Computed values

C15 HfCr2(311) surface, no spin; r2SCAN meta-GGA; vacuum work function 3.81 eV
CaLa8Sc7O24(20-3) surface (P-1); DFT (PBEsol); vacuum work function 5.74 eV
Mn2Pd7Sn3(01-12) surface (P-3m1); r2SCAN meta-GGA; vacuum work function 4.23 eV
Mg3NiRh2(100) surface (Cmmm), no spin; r2SCAN meta-GGA; vacuum work function 4.16 eV
Hf8C2N3 (C2/m), (11-1) surface; r2SCAN meta-GGA; vacuum work function 3.55 eV
ScCu4Al(041) surface (Cmmm); r2SCAN meta-GGA; vacuum work function 4.20 eV
TiFeCoAl (F-43m), (110) surface, no spin; r2SCAN meta-GGA; vacuum work function 4.54 eV
eta-Ta2N3 (Pnma), (013) surface; DFT (PBEsol); vacuum work function 4.39 eV